DFT results

An O atom (bonded to 1 In, 1 Ga and 2 Zn; 2.74 Å from the defect) at an O vacancy holding two H (charge 0; as two H on metals; the missing O was bonded to 1 Ga and 2 Zn; nearest metals Zn at 1.5 Å, Zn at 2.7 Å, Zn at 2.8 Å, Zn at 3.5 Å and Ga at 3.5 Å) in amorphous InGaZnO4 was studied in HSE06 on r2SCAN geometries (remark: such values missed their lab check; a learned potential made the glass; the structure isn't a minimum in HSE06; includes a lasting rearrangement of the glass), where its ¹⁷O NMR quadrupolar coupling parameter C_Q equals -1.56 MHz.
Within r2SCAN on r2SCAN+rVV10 geometries, a surface Ru atom (bonded to 9 Ru, and to F of the adsorbate; level with the adsorbate-free surface's top heavy atom; one of 6 alike) beside reacted F2 (split into 2 × F (on Ru)) on clean Ru(0001) (areal coverage of 0.99 per square nanometer) (remark: other products may be lower) is found to have a Bader atomic charge q(Ru) in the electronic ground state of 0.13 e and an atoms-in-molecules (AIM) charge on Ru with the core vacancy present and its charge counted of -0.15 e.
A Hᵢ-Mg_Si pair in α-quartz silicon(IV) oxide [P3₂21] (total spin moment of 0 μB in the +1 charge state and 1 μB in the 0 charge state, with a metastable structure in the 0 charge state) was studied in DD-r2SCAN (remark: it has rearranged away from the named sites; a lower electronic state was found; one vibration describes it poorly; from an extrapolated curve; such barriers missed their lab check, and real ones can be far lower), where its classical activation energy for electron capture at charge +1, from the CC diagram equals 0.27 eV.
the elementary step MoI₃* + * → MoI₂* + I* on Mo(111) was studied in RPBE//rev-vdW-DF2, where its activation energy from the adsorbed reactant equals 0.35 eV.
A Nbᵢ center in elemental silicon (μ_tot(q = +1) = 2 μB, μ_tot(q = 0) = 1 μB) was studied in HISS (remark: from an extrapolated curve; such barriers missed their lab check, and real ones can be far lower), where its classical activation energy for electron capture at charge +1, from the CC diagram equals 0.71 eV and its classical hole-capture energy barrier from the crossing of the configuration-coordinate curves, initial charge 0 equals 2.11 eV.
a free-standing (001) slab of tetragonal (P42/nmc) HfO₂ with 6 cation layers (NH₃ adsorbed on both surfaces at 1 per 25 Å² each, indexed to lattice parameters 3.6, 3.6 and 5.2 Å) was studied in r2SCAN+rVV10 (remark: not checked against measurements; the film left that phase as it relaxed, and what it became depends on the search), where its average M–NH₂ bond length for surface NH₂ coordinated to 2 cations equals 2.25 Å, its average Bader charge on surface NH₂ groups coordinated to 2 metal atoms equals -0.58 e, its mean cation–O bond length for 2-coordinate O at the surface equals 2.00 Å, its average net atomic charge (Bader) of surface oxygen with 2 cation neighbors equals -1.29 e, its mean cation–O bond length for 3-coordinate O at the surface equals 2.09 Å and its average net atomic charge (Bader) of surface oxygen with 3 cation neighbors equals -1.32 e.